Calculated properties

## WMoN (space group P4/nmm), on the lattice of VMoN
optB86b-vdW results
electronic density of states near the Fermi level (within about 0.2 eV): 0.473 states/eV per atom